DFT results

[r2SCAN] Pb6Se3TeS2 (space group P2): energy of formation = -0.63 eV per atom